Ag7Sn (Fm-3m) by r²SCAN+SOC (remark: doubtful) -> DOS within ~0.4 eV of E_F 0.274 states/eV per atom
Ag-Cu compound AgCu4 (I4/mmm), (110) surface plane, slab thickness = 3.8 Å by PBEsol -> work function Φ 4.8 eV
LaZnSi (lanthanum zinc silicide) (P6_3/mmc), (11-20) surface plane, slab thickness = 4.2 Å by PBEsol -> DOS within ~0.2 eV of E_F 1.013 states/eV per atom
Ti2Pt (I4/mmm), neutral O interstitial, 27-atom cell by r²SCAN+rVV10 -> DOS within ~0.4 eV of E_F 0.643 states/eV per atom
ordered Ge0.4Si0.6 (I-4m2), neutral V_Ge (next to 2 Ge and 2 Si), 50-atom cell, Si-rich growth conditions by r²SCAN+rVV10 (remark: doubtful: it includes the strain energy of another functional's geometry) -> formation energy E_f 3.4 eV
GaBAs2 (P3m1) by r2SCAN -> unit-cell parameter a 3.677 Å, lattice constant c 6.174 Å
Th-Au-In compound ThAu2In (Fm-3m) by r²SCAN+SOC -> calculated energy band gap 0.0 eV
chalcopyrite CdSiAs2 (I-42d) by r2SCAN -> electron band mass 0.08 m₀
Ti2Nb3N5 (C2/m), (001) surface, 4.8 Å film by r²SCAN+D3(BJ)-ATM -> surface energy 2.4 J m-2
YRhSb (yttrium rhodium antimonide) (F-43m), Sc_Y, on 1 of 8 sublattice sites by rMS-RPBEl -> DOS within ~0.4 eV of E_F 0.868 states/eV per atom
In3Al5PAs7 (Cm), Ge substituting for Al (site 2 of 5), 1 in 15 by r2SCAN -> unit-cell parameter a 7.132 Å, b lattice parameter 4.119 Å, lattice constant c 27.03 Å, mean distance between the dopant and its 4 nearest neighbours 2.546 Å, relative change in volume per atom 0.658 %
(100)-oriented La3B2N4 surface (Immm), slab thickness = 3.6 Å by HSEsol+SOC -> DOS within ~0.2 eV of E_F 0.387 states/eV per atom
Y-Zr-Ga compound YZr2Ga (Cmcm), (110) surface plane, slab thickness = 8.3 Å by LDA -> work function Φ 3.4 eV
ScNbSi (scandium niobium silicide) (P4/nmm) by PET-OMat-S (machine-learned potential) -> ΔE_f -0.6 eV/atom
Mg-Mn-Rh-Pt compound MgMnRhPt (F-43m), (110) surface plane, slab thickness = 4.3 Å by LDA -> DOS within ~0.2 eV of E_F 0.831 states/eV per atom, electron spin polarization in an energy window around E_F 42.94 %, maximum site-projected spin moment 3.387 μB
AgC4N3 (Ima2), Pt_Ag, on 1 of 6 sublattice sites by HSE06+D3(BJ) (remark: doubtful: it includes the strain energy of another functional's geometry) -> ΔE_sub 1.4 eV